First-principles data

compound, space group, case, functional, surface energy γ [J/m²]
monoclinic W-Mo compound WMo (001), P2_1/m, slab thickness = 10.4 Å, MACE-MPA-0 (machine-learned potential), 3.2
tetragonal TiMoN (titanium molybdenum nitride), I4_1md, "(110) facet, slab thickness = 5.9 Å", PET-MAD-S 1.6 (machine-learned potential), 3.2